At the LAK ΔSCF on r2SCAN geometries level, a Ga atom (with a share of the trapped electrons; neighbours O at 1.85, 1.87 and 1.87 Å; nearest metal Zn at 2.48 Å; 1.28 Å from the defect) at an O vacancy (charge 0; the missing O was bonded to 2 Ga and 2 Zn; nearest metals Ga at 1.3 Å, Zn at 1.8 Å, Zn at 2.0 Å, Ga at 2.4 Å and Ga at 3.2 Å) in a-InGaZnO (In:Ga:Zn = 1:2:1) (remark: not checked against measurements; a learned potential made the glass; includes a lasting rearrangement of the glass) shows a Ga 2p binding energy relative to the average for gallium in the defect-free film of -0.32 eV.
According to r²SCAN, the C–Al complex (C_Si–Al_Si) in 4H-silicon carbide in P6_3mc (lowest-energy configuration for each charge state) (remark: not checked against measurements) has a defect relaxation volume in charge state -1 at E_F = E_VBM of -6.1 Å³, a relaxation volume for q = -1, E_F at the CBM of -6.5 Å³, a rate of change of the formation energy with equibiaxial tensile strain in (001), charge -1, Fermi level at the top of the valence band of 184 meV/%, a strain derivative of the defect formation energy for uniaxial stress along [100] (tensile strain positive), charge state -1, E_F at the VBM, minimum over defect orientations of 61 meV/% and a max ∂E_form/∂ε for [100] uniaxial stress, tension positive, maximum taken over orientations, charge state q = -1, ε_F = VBM of 82 meV/%.
At the r²SCAN level, a Zn atom (bonded to 4 O; 3.98 Å from the defect) at interstitial H (charge -1; as H on metal; nearest metals Zn at 1.6 Å, Zn at 1.7 Å, Ga at 2.8 Å, Ga at 3.3 Å and Zn at 3.4 Å) in amorphous Ga-Zn oxide (Ga:Zn = 1:1) (remark: such values missed their lab check; a learned potential made the glass; usually not the lowest form at this charge; includes a lasting rearrangement of the glass) shows a ⁶⁷Zn quadrupole coupling C_Q (eQV_zz/h) of 14.7 MHz and an asymmetry parameter of the nuclear quadrupole interaction of 0.31.
At the r²SCAN level, an O atom (bonded to 2 Ga and 1 Zn at 1.86 to 2.09 Å) in amorphous Ga-Zn-O with Ga:Zn = 2:1 (sample 3, generated by quenching, no defect introduced) (remark: such values missed their lab check; a learned potential made the glass) shows a C_Q (e²qQ/h) of ¹⁷O of 4.88 MHz and an asymmetry parameter of the nuclear quadrupole interaction of 0.41.
At the PBEsol on r2SCAN geometries level, vacancy-assisted Mn migration in titanium trialuminide (TiAl3) in I4/mmm (starting from Mn_Al + V_Al, lowest-energy pair with Mn moved to the Ti site) (remark: not checked against measurements; a lower, disordered structure isn't counted; an upper bound; activation energies built on it missed their lab check) shows a migration energy in the (001) plane of 0.97 eV, an upper limit on the migration energy for diffusion in all three dimensions of 1.46 eV and a maximum saddle-point energy of the dopant-moving jumps, with the lowest dopant–vacancy pair as zero of 0.88 eV.
At the r2SCAN with half a core hole level, an O atom (neighbours Ga at 1.88 Å (which has 4 O), Zn at 2.06 Å (4 O), Zn at 2.09 Å (4 O), In at 2.17 Å (5 O); 2.38 Å from the defect) at an O vacancy (charge +2; the missing O was bonded to 1 Ga and 3 Zn; nearest metals Zn at 2.2 Å, Ga at 2.3 Å, Zn at 2.5 Å, Zn at 2.6 Å and Ga at 3.1 Å) in a-InGaZnO (In:Ga:Zn = 1:3:6) (remark: such values missed their lab check; a learned potential made the glass; includes a lasting rearrangement of the glass) shows a shift in the O K-edge absorption threshold with respect to the same atom without the defect of 0.18 eV and a centre-of-gravity shift of the O K-edge absorption spectrum with respect to the same atom in the defect-free cell of -0.33 eV.
At the binary-encounter-Bethe (BEB) theory on G0W0 levels//ωB97X-D3(BJ) level, gaseous B(NHMe)3 (name: tris(methylamino)borane) (remark: not checked against measurements) shows an electron ionization (EI) cross-section peak energy of 74 eV.
At the PBEsol ΔSCF on r2SCAN+rVV10 geometries level, a C atom (in C3H9Si; bonded to 3 H and Si; C-Si 1.88 Å) of reacted SiMe3Cl (split into C3H9Si (on O) and Cl (on Y)) on Y2O3(111) (bixbyite, hydroxylated, bridging OH: 3.1 nm⁻²) (adsorbed at an areal density of 0.52/nm²) (remark: its lab check passed, but had no case like this; other products may be lower) shows a C 1s binding energy (referenced to the vacuum level of the adsorbate-free surface, calibrated to one measured line) of 288.65 eV.